DFT results

According to r²SCAN+rVV10, strontium palladium nitride (SrPdN) [P4_2/mmc] has a ρ of 6.23 g/cm^3, a formation energy with respect to competing phases of 51 meV per atom, a cohesive energy of 4.35 eV/atom and a N(E_F) of 0.39 per eV per atom. According to r2SCAN meta-GGA, silver zinc aluminum oxide (AgZn2AlO4) [I-42m] has a ρ of 5.65 g/cm^3 and a cohesive energy of 4.41 eV/atom. At the optB86b-vdW level, 1T-TiSe2 shows a ΔH_f of -1.15 eV/atom. At the r2SCAN meta-GGA level, intermetallic PdIn [Pm-3m] (species: O2) shows an energy released on O2 uptake of 5.52 eV per molecule and an O2 uptake by weight in the first reaction step of 3.3 %. At the r²SCAN+rVV10 level, Al5AsO9 [P-3] shows a ΔH_f of -3.02 eV/atom. At the r²SCAN+D4 with independent particles and r²SCAN+D4's gap, where absorption reaches 1 per μm level, WSeBr4 [I4] (remark: by direct transitions alone, 0.08 eV above the indirect gap) shows an absorption onset (α = 1 μm⁻¹) of 1.55 eV. According to DFT (PBEsol), Zr2CSb [P6_3/mmc] has a ρ of 7.51 g/cm^3 and a N(E_F) of 0.52 per eV per atom. According to r²SCAN+rVV10, potassium bismuth sulfide (KBiS2) [C2/c] has a ρ of 4.48 g/cm^3, a formation energy with respect to competing phases of 52 meV per atom and a cohesive energy of 3.31 eV/atom.